When monoclinic Nb2O5 (No. 12) is calculated with PBE, the one-third of the trace of the high-frequency dielectric tensor is 4.211 and the isotropically averaged refractive index n(λ → ∞) is 2.052. Experimentally, Nb2O5 (B, C2/c) has a refractive index of 2.64 (at 632.8 nm).
When the (100) surface of cotunnite (PbCl2) (Pnma) (15.1 Å film) is calculated with PBEsol, the mean distance to the closest neighbouring atom is 2.794 Å, the film thickness t from the outermost nuclear positions is 14.18 Å and the separation of the closest pair of atoms is 2.582 Å.
We ran PBE+D3(BJ) on the orthorhombic Zn2SiO4(010) surface (No. 55) (14.0-Å-thick slab) and found that its CBM depth below vacuum is 3.49 eV.
We ran PBEsol on rhombohedral ordered InP0.6As0.4 (No. 160) (remark: without LO-TO splitting) and found that its highest-frequency Γ mode without LO–TO splitting is 323 cm⁻¹.